{"compound": "W (701)", "space_group": "Im-3m", "system": "off-cut from (100), not reconstructed", "method": "LDA on rescaled PBEsol geometries", "remark": "not checked against measurements", "WF [eV]": 4.4, "lab value": "W (Im-3m): work function = 4.52 eV (thermionic emitter)"}